Q: What does r²SCAN with HSE06 band edges give for the point defect Mg_Sr in Sr2MgH6 in P-3m1 (in equilibrium with the phases into which the crystal would decompose)?
A: The formation energy for EF in the middle of the band gap is 1.11 eV.

Task: estimate the r²SCAN+rVV10 with HSE06 band edges result for the point defect F_Te in CdZn4Te4Se in Imm2 (site 4d at 0 0.3 0.28, in the growth that favours it most).
Answer: formation energy for EF in the middle of the band gap 1.68 eV